Simulation summary

| compound | system | theory | remark | gain of s electrons in the atom's sphere (relative to the same atom without the defect) |
|---|---|---|---|---|
| amorphous In-Zn oxide (In:Zn = 1:1) | Zn atom (with a share of the trapped electrons; neighbours O at 1.98, 1.98 and 2.12 Å; nearest metal Zn at 2.50 Å; 2.16 Å from the defect) at an O vacancy holding one H (charge -1; as H on metal; the missing O was bonded to 1 In and 3 Zn; nearest metals Zn at 2.2 Å, Zn at 2.2 Å, Zn at 2.2 Å, In at 2.3 Å and Zn at 2.7 Å) | DFT-r2SCAN | a learned potential made the glass; it may ionize in a larger cell; metals trap two of the electrons, and in HSE06 such forms are almost never as stable as charge +1 | 0.06 |
| amorphous InZnO_x (In/Zn = 2/1) | In atom (with a share of the trapped electrons; neighbours O at 2.13, 2.15, 2.18 and 2.20 Å; nearest metal In at 2.81 Å; 4.08 Å from the defect) at interstitial H (charge -1; as a hydroxyl; nearest metals In at 2.4 Å, In at 2.5 Å, In at 2.6 Å, Zn at 2.6 Å and In at 2.9 Å) | DFT-r2SCAN | a learned potential made the glass; the structure isn't a minimum in HSE06; it may ionize in a larger cell; metals trap two of the electrons, and in HSE06 such forms are almost never as stable as charge +1; includes a lasting rearrangement of the glass | 0.10 |
| low-density amorphous InGaZnO<sub>4</sub> (4.75 g/cm³) | Ga atom (with a share of the trapped electrons; neighbours O at 1.82, 1.86 and 1.91 Å; nearest metal In at 2.63 Å; 1.71 Å from the defect) at an O vacancy (charge 0; the missing O was bonded to 2 In and 1 Ga; nearest metals In at 1.5 Å, Ga at 1.7 Å, Zn at 2.5 Å, In at 2.7 Å and Ga at 3.0 Å) | DFT-r2SCAN | a learned potential made the glass; includes a lasting rearrangement of the glass | 0.07 |
| amorphous InGaO_x (In/Ga = 2/1) | In atom (with a share of the trapped electrons; neighbours O at 2.09, 2.11, 2.14 and 2.45 Å; nearest metal In at 2.81 Å; 3.11 Å from the defect) at interstitial H (charge -1; as a hydroxyl; nearest metals Ga at 2.4 Å, In at 2.6 Å, Ga at 2.8 Å, In at 3.0 Å and In at 3.1 Å) | DFT-r2SCAN | a learned potential made the glass; metals trap two of the electrons, and in HSE06 such forms are almost never as stable as charge +1 | 0.12 |
| amorphous oxide with a metal composition of In:Ga:Zn = 10:1:1 | In atom (with a share of the trapped electrons; neighbours O at 2.00, 2.17, 2.30 and 2.65 Å; nearest metal In at 2.88 Å; 4.3 Å from the defect) at interstitial H (charge -1; as a hydroxyl; nearest metals In at 2.7 Å, In at 2.8 Å, In at 2.8 Å, In at 3.0 Å and In at 3.0 Å) | DFT-r2SCAN | a learned potential made the glass; metals trap two of the electrons, and in HSE06 such forms are almost never as stable as charge +1; includes a lasting rearrangement of the glass | 0.12 |
| amorphous oxide with a metal composition of In:Ga:Zn = 1:4:1 | In atom (with a share of the trapped electrons; neighbours O at 2.07, 2.10, 2.11 and 2.21 Å; nearest metal Ga at 2.61 Å; 4.79 Å from the defect) at interstitial H (charge -1; as a hydroxyl; nearest metals Ga at 2.5 Å, Ga at 2.6 Å, In at 2.8 Å, Ga at 2.8 Å and Ga at 3.6 Å) | DFT-r2SCAN | a learned potential made the glass; metals trap two of the electrons, and in HSE06 such forms are almost never as stable as charge +1 | 0.05 |
| a-Ga<sub>2</sub>O<sub>3</sub> | Ga atom (with a share of the trapped electrons; neighbours O at 1.92, 2.01, 2.01 and 2.11 Å; nearest metal Ga at 2.46 Å; 3.34 Å from the defect) at interstitial H (charge -1; as a hydroxyl; nearest metals Ga at 2.5 Å, Ga at 2.6 Å, Ga at 3.1 Å, Ga at 3.1 Å and Ga at 3.2 Å) | DFT-r2SCAN | a learned potential made the glass; metals trap two of the electrons; includes a lasting rearrangement of the glass | 0.12 |
| amorphous oxide with a metal composition of In:Ga:Zn = 5:1:3 | In atom (with a share of the trapped electrons; neighbours O at 2.18, 2.19, 2.28, 2.31 and 2.52 Å; nearest metal In at 2.91 Å; 1.89 Å from the defect) at an O vacancy with one H 2.5 Å away (charge -1; as H on metal; the missing O was bonded to 2 In, 1 Ga and 1 Zn; the metals nearest to the vacant site are In at 1.8 Å, In at 1.9 Å, In at 2.7 Å, In at 3.3 Å and Ga at 3.6 Å) | DFT-r2SCAN | a learned potential made the glass; it may ionize in a larger cell; metals trap two of the electrons, and in HSE06 such forms are almost never as stable as charge +1 | 0.12 |